Simulation summary

| Formula | Symmetry | System | Functional | Remark | Defect formation energy [eV] |
|---|---|---|---|---|---|
| CaMg4Rh | Pmma | neutral antisite calcium on the rhodium sublattice, relative to the pure elements, supercell of 48 atoms | hybrid DFT (HSE06) | doubtful: it includes the strain energy of another functional's geometry | 3.57 |